First-principles data

ScHf5 (P-62m) by the Boltzmann equation for a metal (on r²SCAN's electron-phonon coupling, with PBEsol's spin-orbit correction) → electron mean free path λ at room temperature (r2SCAN, with any SOC correction) 5.2 nm, r2SCAN electron-phonon resistivity at room temperature, SOC-corrected where applicable 39.19 μΩ·cm, electrical resistivity of a square nanowire 8 nm wide at room temperature (r2SCAN, with any SOC correction) 56.2 μΩ·cm, electron Drude lifetime τD at room temperature from r2SCAN, with spin–orbit correction if any 11.7 fs, resistivity anisotropy ρ_max/ρ_min (r2SCAN, with any spin-orbit correction) 1.14, electrical resistivity due to phonon scattering at room temperature in the direction of highest conductivity (r²SCAN plus any spin-orbit coupling correction) 37.54 μΩ·cm
chalcopyrite LiInSe2 by derived from AMSET without the carriers' screening of phonons (r²SCAN's bands fitted to HSE06's, with spin-orbit coupling), and from the phonons' Boltzmann equation (r²SCAN+rVV10) → figure of merit zT at 600 K and optimal electron doping, with κl scaled from its 300 K value 0.060
Mn2GaGe (I4mm) by r2SCAN meta-GGA → mean atomic volume 15.7 Å³ per atom
Li2Cu5Si4O14 (P-1) by Boltzmann equation in r²SCAN+U (remark: without scattering by spins) → κ_lat anisotropy (most conductive over least conductive direction) at room temperature calculated with r2SCAN+U 2.75, lowest directional κL at room temperature (r²SCAN+U) 2.18 W m-1 K-1, κl,avg (300 K, phonon BTE, r2SCAN+U) 4.36 W m-1 K-1